Computed values

According to HSE03, La2ScAlO6 [R-3, #148] has a calculated band gap of 5.95 eV.
According to PBE+D3(BJ), Al4SbAs3 [Pmm2] has a lowest optical phonon at the zone centre (negative if imaginary) of 66.54 cm⁻¹.
At the PBEsol level, LaFeSi [P4/nmm, #129] (at 15 GPa) shows a density of states within about 0.2 eV of the Fermi level of 0.796 states/eV per atom.
At the PBE level, HfCoPt6 [P4/mmm] (remark: doubtful: it includes the strain energy of another functional's geometry) shows a formation energy of -0.54 eV per atom.
According to PET-OMAD-S (machine-learned potential), Hf3MoTi2N6 [C2/m, #12] (remark: without LO-TO splitting) has a highest zone-center phonon frequency of 617 cm⁻¹.
At the PBE level, Cu4ClI3 [Cm, #8] (+5.4% [001]/[010] shear strain) shows a hole mass (harmonic mean over directions) of 0.562 m_e.
According to LDA, IF3 [Cmc2_1, #36] (remark: doubtful) has a volume of 15.2 Å³ per atom.
At the PET-MAD-S 1.6 (machine-learned potential) level, CuPt-ordered InGaSb2 (remark: without LO-TO splitting) shows a highest zone-center phonon frequency of 205 cm⁻¹.
According to revPBE, NaAu3Se2 [P-3m1, #164] has a calculated smallest direct gap of 1.302 eV.
According to MS2, K2NiF4-type Sr2ZrO4 (at 4 GPa) has a hole mass (harmonic mean over directions) of 1.473 m_e.
At the PBE level, a two-dimensional (2D) nanosheet of ZrSSe shows an ionization potential of 5.82 eV.
At the r2SCAN level, Au2PbSnO4 [P-3m1] (at 10 GPa) shows a density of states within about 0.2 eV of the Fermi level of 0.314 states/eV per atom.